[r2SCAN] InAl3N3P in Cm: Debye temperature ΘD from the average sound velocity = 490.9 K
[PBEsol] Mg2SnTe4 in I-42m: Debye temperature ΘD from the average sound velocity = 143.9 K